DFT results

Mg2CoCr3S8 (R-3m); r2SCAN meta-GGA; G: 37 GPa; Young's modulus: 98 GPa
MoGe (No. 198); r2SCAN meta-GGA; G: 116 GPa; Young's modulus: 292 GPa
NaCl-type LaSb; r2SCAN+rVV10; G: 34 GPa; Young's modulus: 84 GPa
Ca5Sb3 (P63/mcm); DFT (PBEsol); G: 28.8 GPa; Young's modulus: 70 GPa
ZrV3O9 (No. 9); r2SCAN+U; G: 24 GPa; Young's modulus: 59 GPa
DyTi2Ga4 (I4/mmm); r2SCAN meta-GGA; G: 62 GPa; Young's modulus: 156 GPa
SrMnSnS4 (Fdd2); r2SCAN+rVV10; G: 20 GPa; Young's modulus: 52 GPa
SrCa2MgSi2O8 (No. 147); r2SCAN meta-GGA; G: 66 GPa; Young's modulus: 166 GPa
K2NiF4-type K2MgF4; r2SCAN meta-GGA; G: 28 GPa; Young's modulus: 72 GPa
In3CrF6 (No. 58); r2SCAN+U; G: 9 GPa; Young's modulus: 24 GPa
BaZn(CO3)2 (No. 146); r2SCAN+rVV10; G: 27 GPa; Young's modulus: 74 GPa
ScV2O6 (Cm); r2SCAN+U; G: 36 GPa; Young's modulus: 100 GPa